First-principles data

We ran HSE06+D3(BJ) on TlOCl (Pmmn) and found that its theoretical band gap is 1.94 eV.

We ran TM on Sn<sub>3</sub>S<sub>2</sub>Se<sub>4</sub> (P-3m1) and found that its theoretical band gap is 0.88 eV.

We ran LDA on Ga<sub>4</sub>BiAs<sub>3</sub> (P-43m) and found that its theoretical band gap is 0.00 eV.

When MgCdSi<sub>2</sub>S<sub>6</sub> (R3) is calculated with r²SCAN+D3(BJ)-ATM, the theoretical band gap is 1.79 eV.

We ran HSE06 on ZrHfTiO (Immm) and found that its theoretical band gap is 0.00 eV.

We ran HSE06 on BNbO<sub>4</sub> (F-43m) and found that its theoretical band gap is 6.21 eV.

We ran HSE06 on MgB<sub>2</sub>C<sub>2</sub> (I4/mcm) and found that its theoretical band gap is 1.51 eV.

When Mg2Zn3CdS2Se4 (P1) (-4.5% biaxial strain in the (100) plane, other dimensions held) is calculated with HSE06, the theoretical band gap is 3.05 eV.